DFT results

Within PBEsol, SrCa2Nb3O9 in P-3m1 (remark: doubtful: the cell and its end members may not have kept one structure) is found to have an energy of mixing ΔE<sub>mix</sub> (reference states: SrNbO<sub>3</sub> and CaNbO<sub>3</sub>, both in space group Pm-3m) of -0.033 meV/atom.